Simulation summary

## AuBiTe<sub>2</sub> [Pnma]
HSE06 results
theoretical smallest direct band-gap energy E<sub>g</sub>,dir: 1.22 eV

## CuRb<sub>2</sub>Sb [C2/m]
HSEsol results
theoretical smallest direct band-gap energy E<sub>g</sub>,dir: 1.46 eV
theoretical band gap with SOC: 1.42 eV
D<sub>calc</sub>: 4.06 g/cm3
formation energy with respect to competing phases: 52 meV atom⁻¹

## CoK<sub>4</sub>H<sub>6</sub> [Im-3m]
r²SCAN results
E<sub>f</sub>: -0.20 eV atom⁻¹

## Ir<sub>2</sub>CoCaSi<sub>2</sub> [Cmmm]
r²SCAN results
theoretical electronic band gap: 0.00 eV

## Co<sub>12</sub>LaB<sub>6</sub> [R-3m]
r²SCAN results
total magnetic moment per atom: 0.50 μB/atom
lab value: saturation moment per atom = 0.285 μB (4 K, at 2 T)

## Au<sub>2</sub>Li<sub>7</sub>As<sub>3</sub> [Imm2], NM calculation
r²SCAN results
D<sub>calc</sub>: 6.19 g/cm3
cohesive energy: 2.85 eV atom⁻¹
total DOS at the Fermi energy: 0.001 per eV per atom

## CoMnSmSiC [Amm2]
r²SCAN results
E<sub>f</sub>: -0.48 eV atom⁻¹

## NiFeGe [Pnma]
PBE results
total magnetic moment per atom: 0.00 μB/atom

## MnNiK<sub>2</sub>Cl<sub>6</sub> [P2<sub>1</sub>/m]
r2SCAN+U+rVV10 results
theoretical electronic band gap: 2.80 eV

## NiPrSi<sub>2</sub> [Cmcm]
PBE results
remark: 4f levels left out
theoretical electronic band gap: 0.00 eV

## InNaCs<sub>2</sub>H<sub>6</sub> [Fm-3m]
AFQMC on cohesion (against r2SCAN) results
AFQMC correction to the cohesive energy: 0.02 eV atom⁻¹

## famatinite Cu<sub>3</sub>SbS<sub>4</sub>
HSEsol results
theoretical electronic band gap: 0.77 eV
lab value: band gap = 0.74 eV (famatinite, 298 K)

## CrMnNaTe<sub>2</sub> [P-4m2]
r²SCAN results
D<sub>calc</sub>: 4.26 g/cm3
formation energy with respect to competing phases: 67 meV atom⁻¹
cohesive energy: 3.08 eV atom⁻¹

## HgAgF<sub>4</sub> [I4/mcm]
r²SCAN results
E<sub>f</sub>: -1.48 eV atom⁻¹

## ScTa2W3Pt2 [P4/mmm]
PBE results
E<sub>f</sub>: -0.43 eV atom⁻¹

## Li2W2P3Cl [R-3m]
r²SCAN results
bulk modulus: 90 GPa